## (101) surface of α-cristobalite SiO2 with a single-silanol density of 4.9 nm⁻², C atom (in C5H5O3Ru; bonded to H, O and 2 C; one of 2 alike) of the adsorbed product of the step O-Ru(C5H5)* + O3 → O-Ru(C5H5O3)* (earlier: RuCp2 binds at O-H and loses Cp as CpH), adsorption density 0.61 nm⁻²
r²SCAN ΔSCF on r²SCAN+rVV10 geometries results
remark: not checked against measurements; the product may have lower forms
core-level C 1s binding-energy shift (relative to C bonded to H, 2 C and Ru in gaseous RuCp2): 1.94 eV
initial-state part of the C 1s shift (relative to C bonded to H, 2 C and Ru in gaseous RuCp2): 2.14 eV
final-state (screening) part of the C 1s shift (relative to C bonded to H, 2 C and Ru in gaseous RuCp2): -0.20 eV

## clean (001)-oriented monoclinic HfO2 surface, C atom (bonded to O and 2 C, and to O of the surface) of intact adsorbed hexafluoroacetylacetone (enol), adsorption density 0.95 nm⁻²
r²SCAN ΔSCF on r²SCAN+rVV10 geometries results
remark: not checked against measurements; the surface is metastable, as it has a lower form; at best metastable, as a reacted form is lower; a bond of the surface opens
XPS chemical shift of C 1s referenced to C bound to O and 2 C in gaseous Hhfac, with bond lengths to heavy atoms of 1.31, 1.36 and 1.52 Å: 0.11 eV
initial-state part of the C 1s shift (relative to C bonded to O and 2 C in gaseous Hhfac, 1.31, 1.36 and 1.52 Å from its heavy neighbours): 1.10 eV
final-state (screening) part of the C 1s shift (relative to C bonded to O and 2 C in gaseous Hhfac, 1.31, 1.36 and 1.52 Å from its heavy neighbours): -0.99 eV